Simulation summary

L10 CoPd, +2% biaxial strain in the (001) plane, other dimensions held by PBEsol => average nearest-neighbor distance ⟨dNN⟩ 2.645 Å, minimum distance from Pd to its nearest neighbors 2.645 Å, longest center-to-vertex distance in the Pd coordination polyhedron 2.682 Å
Bi2Br2GeZr, 2D sheet by PBE => average nearest-neighbor distance ⟨dNN⟩ 2.840 Å, geometric thickness (center to center of the outermost atoms) 3.894 Å, unit-cell edge length a 3.421 Å, cell length b 7.580 Å, average nearest-neighbor distance at the 8-coordinate Ge site 3.088 Å
Pd3As2Se2 in C2/m, +3.6% shear strain between [010] and [001] by PBEsol => average nearest-neighbor distance ⟨dNN⟩ 2.488 Å, minimum distance from Pd to its nearest neighbors 2.465 Å, longest center-to-vertex distance in the Pd coordination polyhedron 3.182 Å
KLaNbO6Ti in F-43m, on the lattice of KLaZrNbO6 by PBEsol => average nearest-neighbor distance ⟨dNN⟩ 2.196 Å, average nearest-neighbor distance at the 6-coordinate Ti site 2.026 Å
ZnSnO3 (zinc tin trioxide) in R-3, on the lattice of ZnGeO3 by PBE => average nearest-neighbor distance ⟨dNN⟩ 1.962 Å, average nearest-neighbor distance at the 6-coordinate Sn site 2.037 Å
CN3Ti2Zr2 in R-3m, +1.5% biaxial strain in the (0001) plane, other dimensions held by r²SCAN => average nearest-neighbor distance ⟨dNN⟩ 2.235 Å, minimum distance from C to its nearest neighbors 2.190 Å, longest center-to-vertex distance in the C coordination polyhedron 2.190 Å
orthorhombic nickel monogermanide, +1.5% shear strain between [100] and [010] by PBE => average nearest-neighbor distance ⟨dNN⟩ 2.355 Å, minimum distance from Ge to its nearest neighbors 2.355 Å, longest center-to-vertex distance in the Ge coordination polyhedron 2.524 Å
HfSTe in P3m1, +2% uniaxial strain along [11-20], other dimensions held by PBE+D3(BJ) => average nearest-neighbor distance ⟨dNN⟩ 2.646 Å, minimum distance from S to its nearest neighbors 2.531 Å, longest center-to-vertex distance in the S coordination polyhedron 2.541 Å
MgIn2O4 (magnesium indate) in Fd-3m, on the lattice of CdIn2O4 by PBEsol => average nearest-neighbor distance ⟨dNN⟩ 2.150 Å, average nearest-neighbor distance at the 4-coordinate Mg site 2.116 Å
CdHgSTe in P3m1, +2% biaxial strain in the (0001) plane, other dimensions held by PBEsol => average nearest-neighbor distance ⟨dNN⟩ 2.635 Å, minimum distance from Te to its nearest neighbors 2.793 Å, longest center-to-vertex distance in the Te coordination polyhedron 2.832 Å
Cu4Si4SrZr in P4mm, on the lattice of SrZrPd4Si4 by PBE => average nearest-neighbor distance ⟨dNN⟩ 2.552 Å, average distance from the Cu site to its first coordination shell 2.449 Å
HfTeSe in P-3m1, +1.5% shear strain between [1-100] and [11-20] by PBE+D3(BJ) => average nearest-neighbor distance ⟨dNN⟩ 2.762 Å, minimum distance from Se to its nearest neighbors 2.672 Å, longest center-to-vertex distance in the Se coordination polyhedron 2.692 Å